{"compound": "methylated amorphous SiO2 with 2.8 × 10¹⁴ Si-CH3/cm² and 1.4 × 10¹⁴ OH/cm² (SiOCH model)", "system": "reaction O-H* + SiH3(NSi2H6) → O-SiH3* + disilazane, 10 Pa gas pressure, 1.45 nm² cell", "method": "transition-state theory on rev-vdW-DF2//r2SCAN+rVV10", "remark": "this method missed its lab check on sticking probabilities; one patch of a glass that a learned potential made; the slab may have a lower form", "k_B T² d ln k/dT for the reaction from the adsorbed state at 250 °C [eV]": 0.84, "log10 of the first-order rate constant for reaction of the adsorbed species, in s⁻¹, at 250 °C": 3.1, "log10(k_rev/s⁻¹) at 250 °C": -0.4, "log10 of the probability of reaction per gas-surface collision at 250 °C": -9.5}